{"compound": "Ru6NbTa2Ti3", "space_group": "I4mm", "system": "neutral titanium antisite on the ruthenium site (Ti_Ru) (site 2 of 3), 24-atom supercell, referenced to the pure elements", "method": "r²SCAN+SOC", "ΔEf [eV]": 0.1}
{"compound": "Al5Cu7Ti", "space_group": "C2", "system": "neutral aluminum vacancy (V_Al) (next to 6 Al, 7 Cu and 1 Ti), 26-atom supercell, referenced to the pure elements", "method": "HSE06", "remark": "doubtful: it includes the strain energy of another functional's geometry", "ΔEf [eV]": 2.2}
{"compound": "AgPdPt2Mg4", "space_group": "R-3m", "system": "neutral palladium vacancy (V_Pd), 32-atom supercell, referenced to the pure elements", "method": "PBEsol", "ΔEf [eV]": 1.2}
{"compound": "TaWC", "space_group": "P-3m1", "system": "neutral C vacancy (next to 6 W), 48-atom cell, from the pure elements", "method": "r²SCAN+SOC", "remark": "doubtful: it includes the strain energy of another functional's geometry", "ΔEf [eV]": 0.3}
{"compound": "Si4Ge3Sn", "space_group": "Cmm2", "system": "neutral Ge vacancy (next to 1 Ge, 2 Si and 1 Sn), 32-atom cell, from the pure elements", "method": "BEEF-vdW", "remark": "doubtful: it includes the strain energy of another functional's geometry", "ΔEf [eV]": 1.8}
{"compound": "AlVZnO4", "space_group": "Imma", "system": "neutral oxygen vacancy (Vac_O) (next to 2 Al, 1 V and 1 Zn), 28-atom supercell, referenced to the pure elements", "method": "HSE06", "remark": "doubtful: it includes the strain energy of another functional's geometry", "ΔEf [eV]": 5.8}
{"compound": "Ag2Cu2Al3", "space_group": "R3m", "system": "neutral Cu vacancy (next to 6 Al and 6 Cu), 28-atom cell, from the pure elements", "method": "HSE06", "remark": "doubtful: it includes the strain energy of another functional's geometry", "ΔEf [eV]": 0.9}
{"compound": "Sn3GeSi2", "space_group": "Cm", "system": "neutral germanium antisite on the tin site (Ge_Sn) (next to 1 Ge and 3 Sn), 36-atom supercell, referenced to the pure elements", "method": "r²SCAN+SOC", "remark": "doubtful: it includes the strain energy of another functional's geometry", "ΔEf [eV]": 0.0}